Calculations on the Mg–Mn complex (Mg_Ga–Mn_Ga) in gallium(III) nitride (charge -1, spin 2, about Cs symmetry, nucleus: Ga with 4 N at 1.92 to 1.96 Å, 3.21 Å from the atom with the most spin, mean of 2 alike) with r2SCAN on HSE06 geometries yield a ⁶⁹Ga quadrupole coupling constant of -10.6 MHz and a spin density integrated over the atom's Voronoi cell of 0.009 electrons.